Formula	Space group	Case	Functional	Specific surface energy [J m-2]
IrSrBN(1 0 0) surface	P4/nmm	9.4 Å film	DFT (r2SCAN)	1.64